DFT results

| formula | case | theory | remark | IR intensity per cell with the field normal to the surface [km/mol] |
|---|---|---|---|---|
| α-cristobalite SiO₂(101) slab bearing 4.9 single silanols (≡Si-OH) per square nanometer of surface | band of the O-H stretch of hydrogen-bonded OH bonded to Si (the higher in wavenumber of 2 such; one mode per cell) at the reacting site before the step Ta-O-H* + HfCl4 → Ta-O-HfCl3* + HCl (earlier: TaCl5 binds at O-H and loses Cl as HCl, then H2O replaces the grafted group's Cl with OH, releasing HCl (four times)), 1.6 nm² cell | DFT-PBEsol | not checked against measurements | 14 |